Calculated properties

We ran GGA-PBEsol on BaPdTe (barium palladium telluride) [P-6m2] and found that its density of electronic states g(E) within roughly 0.4 eV on either side of the Fermi level is 0.194 states/eV per atom.

We ran HISS on Ba4PdZn3 intermetallic [Pmm2] and found that its density of electronic states g(E) within roughly 0.4 eV on either side of the Fermi level is 0.686 states/eV per atom.

We ran r2SCAN+SOC on a Ta_Zr center (14-fold site) in Zr3Pt5 intermetallic [P4/mmm] (sublattice concentration 1/12) and found that its density of electronic states g(E) within roughly 0.4 eV on either side of the Fermi level is 0.459 states/eV per atom.

When a neutral V_Pd center (site 1 of 3) in Pd5Sn intermetallic [Cmmm] (periodic cell with 36 atoms) is calculated with HSE06 hybrid DFT, the density of electronic states g(E) within roughly 0.4 eV on either side of the Fermi level is 0.405 states/eV per atom.